Calculated properties

rSCAN predicts that a neutral silicon-site vacancy in willemite-II silicon nitride (28-atom cell, Si-rich) (remark: doubtful: it includes the strain energy of another functional's geometry) has an E$_{form}$ of 10.6 eV. DFT-PBE gives a neutral Se-on-Te antisite (site 2 of 2) in In4TeSe2S (space group P3m1) (48-atom cell, from the pure elements) (remark: doubtful: it includes the strain energy of another functional's geometry) an E$_{form}$ of -0.7 eV. r²SCAN+D3(BJ) gives a neutral Sb vacancy (next to 1 Se and 5 Te) in Sb4SeTe5 (space group P-1) (30-atom cell, from the pure elements) an E$_{form}$ of 1.6 eV. DFT-PBEsol gives a neutral cobalt-site vacancy in ε-cobalt monosilicide (32-atom cell, Si-rich) an E$_{form}$ of 0.2 eV. DFT-PBEsol predicts that neutral antisite germanium on the strontium sublattice in SrBaGe$_{2}$O$_{6}$ (space group P4/mmm) (40-atom cell, from the pure elements) has an E$_{form}$ of 5.4 eV. SevenNet-0 (machine-learned potential) predicts that a neutral As-on-In antisite in In4Sb3As (space group P-43m) (32-atom cell, from the pure elements) has an E$_{form}$ of 0.7 eV. DFT-PBEsol gives a neutral oxygen-site vacancy (next to 1 Ti and 2 Zr) in zirconium titanate (space group Pmc2$_{1}$) (24-atom cell, from the pure elements) an E$_{form}$ of 5.7 eV. PET-OMat-S (machine-learned potential) predicts that a neutral nitrogen-site vacancy in Ga$_{3}$NO$_{3}$ (space group R$\bar{3}$m) (28-atom cell, from the pure elements) has an E$_{form}$ of 2.7 eV. PET-OMat-S (machine-learned potential) gives a neutral Cu-on-Li antisite in LiCuGa2S4 (space group I-42m) (32-atom cell, from the pure elements) an E$_{form}$ of 1.8 eV. PET-OMat-S+D3(BJ) (machine-learned potential) predicts that a neutral gallium-site vacancy (site 2 of 7) in Ga$_{7}$InSe$_{8}$ (space group P1) (32-atom cell, from the pure elements) has an E$_{form}$ of 1.8 eV. DFT-PBE predicts that a neutral Ga-on-P antisite in InGaP2 (space group R-3m) (28-atom cell, from the pure elements) (remark: doubtful: it includes the strain energy of another functional's geometry) has an E$_{form}$ of 0.0 eV. rSCAN predicts that a neutral Si vacancy (site 1 of 2) in WSiC2 (space group P3m1) (32-atom cell, from the pure elements) (remark: doubtful: it includes the strain energy of another functional's geometry) has an E$_{form}$ of 5.9 eV. DFT-PBE gives a neutral gallium-site vacancy in AlGaInP$_{3}$ (space group Cm) (36-atom cell, from the pure elements) an E$_{form}$ of 4.5 eV. WC predicts that a neutral indium-site vacancy (site 2 of 3) in InScN$_{2}$ (space group Amm2) (24-atom cell, from the pure elements) (remark: doubtful: it includes the strain energy of another functional's geometry) has an E$_{form}$ of 4.7 eV. DFT-PBE gives a neutral Al vacancy in Ga3AlP4 (space group P-4m2) (32-atom cell, from the pure elements) an E$_{form}$ of 4.6 eV. DFT-PBE predicts that neutral antisite bismuth on the indium sublattice (14-fold site) in BiIn$_{2}$ (space group P$\bar{6}$m2) (27-atom cell, Bi-rich) (remark: doubtful: it includes the strain energy of another functional's geometry) has an E$_{form}$ of 0.4 eV. DFT-PBE gives neutral antisite phosphorus on the gallium sublattice (site 4 of 5) in Ga$_{5}$InP$_{6}$ (space group P3m1) (36-atom cell, from the pure elements) an E$_{form}$ of 2.5 eV. DFT-PBE predicts that a neutral boron interstitial in NbZrN$_{2}$ (space group P$\bar{6}$m2) (36-atom cell, from the pure elements) has an E$_{form}$ of 3.5 eV. AM05 gives a neutral oxygen-site vacancy (next to 3 Mg and 3 Zn) in ZnMg$_{3}$O$_{4}$ (space group R$\bar{3}$m) (32-atom cell, from the pure elements) (remark: doubtful: it includes the strain energy of another functional's geometry) an E$_{form}$ of 5.4 eV. r²SCAN+rVV10 predicts that a neutral sulfur-site vacancy (next to 3 Al and 1 Cd) in CrAl$_{3}$Cd$_{2}$S$_{8}$ (space group R$\bar{3}$m) (28-atom cell, from the pure elements) (remark: doubtful: it includes the strain energy of another functional's geometry) has an E$_{form}$ of 3.6 eV. SevenNet-0+D3(BJ) (machine-learned potential) gives a neutral oxygen-site vacancy in stishovite (silicon dioxide) (space group P4$_{2}$/mnm) (under +1.2% of biaxial strain in the (001) plane, 24-atom cell, Si-rich) an E$_{form}$ of 3.2 eV. PET-OMat-S (machine-learned potential) gives a neutral Si vacancy in V2HfSi (space group Fm-3m) (32-atom cell, from the pure elements) an E$_{form}$ of 4.7 eV. DFT-r2SCAN gives a neutral S vacancy (next to 2 Mo and 1 Re) in MoReS2Te2 (space group Imm2) (24-atom cell, from the pure elements) an E$_{form}$ of 3.9 eV. vdW-DF-cx predicts that a neutral Co-on-Ge antisite (next to 3 Co and 6 Ti) in Ti3Co3Ge2Si (space group P3) (27-atom cell, from the pure elements) (remark: doubtful: it includes the strain energy of another functional's geometry) has an E$_{form}$ of 1.5 eV.